Calculated properties

1. ordered GaTe0.25Se0.75 (Cm), atomically thin sheet, 1 monolayer: PBE+D3(BJ) cleavage energy E_cl 0.30 J/m^2
2. MoSSe (P-3m1), atomically thin sheet, 4-layer-thick film: PBE+D3(BJ) cleavage energy E_cl 0.52 J/m^2